Calculated properties

BN (F-43m), Ga replacing B at a full screw dislocation, Burgers vector 1/2⟨110⟩, line along ⟨110⟩, lowest core structure found, one defect per 10.2 Å of line
functional: r²SCAN
Ga nearest-neighbour distance at the dislocation core (q = 0): 1.77 Å
Löwdin Q(Ga), core site, charge state 0: 1.01 e
lowest-energy site to core center distance (q = 0): 2.5 Å
excess Voronoi volume of its most stable site in the clean dislocation core, for charge state 0: 4.6 %